When the gas-phase dissociative ionization e⁻ + GeH2(OMe2) → GeH(OMe2) + H⁺ + 2 e⁻ is calculated with B2GP-PLYP-D3(BJ)//ωB97X-D3(BJ) (remark: not checked against measurements), the thermochemical threshold E_th(0 K) is 16.51 eV.
When the dissociative attachment process e + SiHClBr₂ → Br + SiHClBr⁻ in the gas phase is calculated with B2GP-PLYP-D3(BJ)//ωB97X-D3(BJ) (remark: not checked against measurements), the thermochemical threshold E_th(0 K) is 1.51 eV.
When the gas-phase ion-pair formation e⁻ + Si(OMe)3(StBu) → Si(OMe)2(StBu)⁺ + OCH3⁻ + e⁻ is calculated with ωB97M-V//ωB97X-D3(BJ) (remark: not checked against measurements), the thermochemical threshold E_th(0 K) is 9.40 eV.
We ran CCSD(T)//ωB97X-D3(BJ) on Cl⁺ fragment ion production via e⁻ + CrCl₃ → CrCl₂ + Cl⁺ + 2e⁻ in the gas phase (remark: not checked against measurements; some of this molecule's thresholds have a large triples correction) and found that its thermochemical threshold E_th(0 K) is 15.83 eV.
We ran r2SCAN-D4//ωB97X-D3(BJ) on the gas-phase dissociative ionization e⁻ + GeCl3(NEt2) → GeCl2(NEt2) + Cl⁺ + 2 e⁻ (remark: not checked against measurements) and found that its thermochemical threshold E_th(0 K) is 16.64 eV.
We ran CCSD(T)//ωB97X-D3(BJ) on the gas-phase dissociative ionization e⁻ + Ti(NMe2)(OH) → Ti(OH)⁺ + NMe2 + 2 e⁻ (remark: not checked against measurements) and found that its thermochemical threshold E_th(0 K) is 10.37 eV.
When dissociative electron capture by gaseous RhH(PF₃)₄ to give Rh(PF₃)₄ + H⁻ is calculated with r2SCAN-D4//ωB97X-D3(BJ) (remark: not checked against measurements), the thermochemical threshold E_th(0 K) is 2.44 eV.
We ran ωB97M-V//ωB97X-D3(BJ) on the gas-phase ion-pair formation e⁻ + 1,3-C4F6 → CF2CFCFCF⁺ (rearranged) + F⁻ + e⁻ (parent molecule: hexafluoro-1,3-butadiene) (remark: not checked against measurements) and found that its thermochemical threshold E_th(0 K) is 9.19 eV.
When dissociative electron capture by gaseous VOBr₂ to give VOBr + Br⁻ is calculated with ωB97M-V//ωB97X-D3(BJ) (remark: not checked against measurements; unsure, as CCSD(T) disagrees), the thermochemical threshold E_th(0 K) is -0.10 eV.
We ran PBE0-D3(BJ)//ωB97X-D3(BJ) on the polar dissociation of an isolated Mo(OAc)₃ molecule to Mo(OAc)₂⁺ and OAc⁻ by electron impact (remark: not checked against measurements) and found that its thermochemical threshold E_th(0 K) is 8.18 eV.
When the gas-phase dissociative ionization e⁻ + Hf(vinyl)Cl3 → HfCl3 + C2H3⁺ + 2 e⁻ is calculated with ωB97M-V//ωB97X-D3(BJ) (remark: not checked against measurements), the thermochemical threshold E_th(0 K) is 12.20 eV.
When the gas-phase dissociative ionization e⁻ + Ru(OH)2 → Ru(OH)⁺ + OH + 2 e⁻ is calculated with r2SCAN-D4//ωB97X-D3(BJ) (remark: not checked against measurements), the thermochemical threshold E_th(0 K) is 11.71 eV.
We ran B2GP-PLYP-D3(BJ)//ωB97X-D3(BJ) on the gas-phase ion-pair formation e⁻ + GaMeI2 → GaI2⁻ + CH3⁺ + e⁻ (remark: not checked against measurements) and found that its thermochemical threshold E_th(0 K) is 9.60 eV.
We ran B2GP-PLYP-D3(BJ)//ωB97X-D3(BJ) on the gas-phase dissociative electron attachment e⁻ + HNEt2 → CH3CHNHCH2CH3 + H⁻ (parent molecule: diethylamine) (remark: not checked against measurements) and found that its thermochemical threshold E_th(0 K) is 3.27 eV.
We ran CCSD(T)//ωB97X-D3(BJ) on the H⁻ + AlH₂(PH₃)⁺ ion-pair channel of gas-phase AlH₃(PH₃) under electron impact (remark: not checked against measurements) and found that its thermochemical threshold E_th(0 K) is 8.75 eV.
When the gas-phase dissociative electron attachment e⁻ + SnF2 → SnF⁻ + F is calculated with PBE0-D3(BJ)//ωB97X-D3(BJ) (remark: not checked against measurements), the thermochemical threshold E_th(0 K) is 3.94 eV.